Crystal, Symmetry, System, Method, Remark, Result, expt.
EuCd, R-3m, -, GGA-PBEsol, -, volume 29.8 Å³ per atom, -
Y2O3, R-3c, -, HSE, -, calculated smallest direct gap 6.222 eV, "Y2O3 (cubic, Ia-3): band gap 5.6 eV"
YLuAl2O6, I-42m, -, GGA-PBE, doubtful: it includes the strain energy of another functional's geometry, formation energy -3.22 eV per atom, -
W3MoSe8, P-6m2, -, r²SCAN+rVV10, -, calculated smallest direct gap 1.345 eV, -
TaSe2, -, "isolated sheet, uniaxially strained in-plane by -2%, normal to a shortest lattice vector", PET-MAD-S 1.6 (machine-learned potential), -, "energy relative to the unstrained cell 2.901 meV/atom; uniaxial stress, positive in tension -1.361 N/m", -
CsCl-type MgAu, -, P = 8 GPa, GGA-PBEsol, -, density of states within about 0.2 eV of the Fermi level 0.255 states/eV per atom; mean Fermi velocity 13.18 10⁵ m/s; melting point 1875 K, MgAu (Pm-3m) at ambient pressure: melting point 1433 K (thermal analysis)
InB2N2P, P3m1, -, DFT-LDA, -, density of states within about 0.2 eV of the Fermi level 0.130 states/eV per atom, -
Cu2ClI, R-3m, -, PET-OMat-S (machine-learned potential), without LO-TO splitting, highest zone-center phonon 171 cm⁻¹, -